DFT results

crystal & space group & case & functional & remark & calculated energy band gap [eV] \\
\hline
O & I4/mmm & at 4 GPa, started as Fmmm & r2SCAN-L & doubtful: the cell's symmetry or starting geometry may have kept it from a lower structure & 0.0 \\
Y$_{2}$S$_{2}$Se & R-3m & - & HSE06+D3(BJ) & - & 3.2 \\